Crystal, Space group, System, Functional, Volume [Å³ per atom]
orthorhombic LaLuCo2Si2, Imma, -1.2% uniaxial strain along [100], r2SCAN meta-GGA, 18